First-principles data

crystal & space group & method & result \\
\hline
Cs2RbPa3S8 & P1, #1 & r2SCAN+rVV10 & nearest-neighbour bond length d(Pa–S) 2.65 Å; nearest-neighbour bond length d(Rb–S) 3.17 Å; nearest-neighbour bond length d(Cs–S) 3.28 Å \\
CsKPdH2 & I4mm, #107 & r2SCAN meta-GGA & nearest-neighbour bond length d(Pd–H) 1.67 Å; nearest-neighbour bond length d(Cs–H) 3.02 Å; nearest-neighbour bond length d(K–H) 3.04 Å \\
Zr2Ni4ZnAl & P-3m1 & r2SCAN meta-GGA & nearest-neighbour bond length d(Ni–Al) 2.44 Å; nearest-neighbour bond length d(Ni–Zn) 2.45 Å; nearest-neighbour bond length d(Zr–Ni) 2.67 Å \\
Ca4MgAg5 & P4/mmm & r2SCAN meta-GGA & closest Ag–Ag contact distance 2.91 Å; nearest-neighbour bond length d(Mg–Ag) 2.94 Å; nearest-neighbour bond length d(Ca–Ag) 3.17 Å \\